Simulation summary

V_O with added H near the a-HfO₂/a-SiO₂ interface, in the amorphous SiO₂, 5.5 Å away from interface 1 by TASK (remark: one site in one model; the passivant doesn't stay bonded at the defect; its depth differs with its charge; the same calculation in HSE06 missed its lab check) → defect level (+1/-1) above EV of a-HfO₂ 3.42 eV
an O vacancy with added F near the interface of amorphous HfO2 on amorphous Al2O3, 1.9 Å into the amorphous HfO2 from interface 1 by DFT (r2SCAN) (remark: one site in one model; a metastable level in HSE06; the glass itself may hold the carrier; a nearby site is lower; a lower state of another sort isn't counted; the same calculation in HSE06 missed its lab check) → defect level (+1/0) above EV of a-HfO₂ 3.65 eV